We ran r²SCAN+rVV10 on rev-vdW-DF2 geometries on an ordered monolayer of the carboxylic acid C12H24O2 (R-COOH → RCOO* + H*, R = undecyl, H* on a surface anion) on bare (10-10)-oriented GaN surface (4.06 molecules per nm², 2 per cell) (remark: not checked against measurements) and found that its monolayer formation energy per molecule from the uncoated substrate and the vapor (negative values favorable) is -4.15 eV.
We ran BEEF-vdW on rev-vdW-DF2 geometries on an ordered monolayer of the alkyne C12H5F17 (R-C≡CH → RCC* + ½ H2, R = 1H,1H,2H,2H-perfluorodecyl) on bare (0001)-oriented ruthenium surface (2.27 molecules per nm², 1 per cell) (remark: not checked against measurements) and found that its monolayer formation energy per molecule from the uncoated substrate and the vapor (negative values favorable) is -2.71 eV and its substrate workfunction (WF) before SAM deposition is 5.23 eV.